Computed values

Mg$_5$HfO$_4$(BO$_3$)$_2$ (P2/m, #10); r2SCAN meta-GGA; E$_{form}$ -3.0 eV atom⁻¹
RbInSn$_3$Ge$_2$ (Pc, #7); r2SCAN meta-GGA; E$_{form}$ -0.1 eV atom⁻¹
Ta$_3$SeS$_8$ (P2$_1$/m, #11); vdW-DF-cx; E$_{form}$ -0.9 eV atom⁻¹
TlPbZrNbO$_6$ (R3m, #160); r2SCAN meta-GGA; E$_{form}$ -2.5 eV atom⁻¹
Cs$_2$TlGaTe$_4$ (C2/c, #15); r2SCAN meta-GGA; E$_{form}$ -0.8 eV atom⁻¹
MoTc$_4$BeSi$_2$ (I4/mcm, #140); r2SCAN meta-GGA; E$_{form}$ -0.4 eV atom⁻¹
Hg$_2$ZnTe$_3$ (Imm2, #44); r2SCAN meta-GGA; E$_{form}$ -0.3 eV atom⁻¹
InAl3As4 (I-42m); r2SCAN+rVV10; E$_{form}$ -0.5 eV atom⁻¹
ZrBeSi (P6$_3$/mmc, #194); r2SCAN meta-GGA; E$_{form}$ -0.8 eV atom⁻¹
nitrogen oxide trifluoride (Pnma, #62); HSE06+D3; E$_{form}$ -0.5 eV atom⁻¹
Sr4SnBi4 (P-43n); r2SCAN+rVV10; E$_{form}$ -0.9 eV atom⁻¹
Na2PdTe2 (Immm), no spin; r2SCAN+rVV10; E$_{form}$ -0.8 eV atom⁻¹
BeHg$_6$ (R$\bar{3}$, #148); r2SCAN meta-GGA; E$_{form}$ 0.1 eV atom⁻¹
LiNiAsO$_4$ (P4$_1$22, #91); r2SCAN+U; E$_{form}$ -1.7 eV atom⁻¹
Sr$_2$Te$_5$Br$_2$ (Cmcm, #63); rev-vdW-DF2; E$_{form}$ -1.1 eV atom⁻¹
lead scandium niobate (Pa$\bar{3}$, #205); r2SCAN meta-GGA; E$_{form}$ -2.5 eV atom⁻¹
ZnSc$_8$Ti$_9$N$_{18}$ (R$\bar{3}$m, #166); r2SCAN meta-GGA; E$_{form}$ -1.9 eV atom⁻¹
SrPbLuTaO6 (P21); r2SCAN meta-GGA; E$_{form}$ -3.0 eV atom⁻¹
ordered Au$_2$Ga$_{0.4}$Al$_{6.6}$N$_7$ (P3m1, #156); DFT (PBEsol); E$_{form}$ -1.2 eV atom⁻¹
W$_3$SiC (Cmcm, #63); r2SCAN meta-GGA; E$_{form}$ 0.0 eV atom⁻¹
ScRh$_2$In (I4/mmm, #139); r2SCAN meta-GGA; E$_{form}$ -0.9 eV atom⁻¹
antimony monofluoride (R$\bar{3}$m, #166); vdW-DF-cx; E$_{form}$ -1.3 eV atom⁻¹
Zr$_3$Pt$_4$Sb$_4$ (I$\bar{4}$2m, #121); r2SCAN meta-GGA; E$_{form}$ -1.0 eV atom⁻¹
calcium bismuth tantalate (C2/m, #12); r2SCAN+rVV10; E$_{form}$ -2.6 eV atom⁻¹
vanadia (C2/m, #12); r2SCAN+U+rVV10; E$_{form}$ -2.3 eV atom⁻¹; vs experiment: V2O5 (Pmmn): formation enthalpy -380 kcal/mol (298 K)
La$_4$O$_5$Te (I$\bar{4}$m2, #119); r2SCAN meta-GGA; E$_{form}$ -3.4 eV atom⁻¹
NbMoO$_4$ (P2$_1$2$_1$2$_1$, #19); r2SCAN+U; E$_{form}$ -2.5 eV atom⁻¹
Co3RuGa4 (I4/mmm); DFT (PBEsol); E$_{form}$ -0.3 eV atom⁻¹
TaBeB (P6$_3$/mmc, #194); r2SCAN meta-GGA; E$_{form}$ -0.7 eV atom⁻¹
FrMgF$_3$ (Pm$\bar{3}$m, #221); HSE06 hybrid DFT; E$_{form}$ -3.2 eV atom⁻¹
ScMgZn$_2$ (Fm$\bar{3}$m, #225); r2SCAN meta-GGA; E$_{form}$ -0.3 eV atom⁻¹
GdRuBe$_2$B$_2$ (Pbam, #55); r2SCAN meta-GGA; E$_{form}$ -0.3 eV atom⁻¹